DFT results

| Compound | Symmetry | Method | Calculated energy band gap [eV] |
|---|---|---|---|
| rhombohedral Hf2MnCo3 intermetallic | R-3m | HSE06 | 0.00 |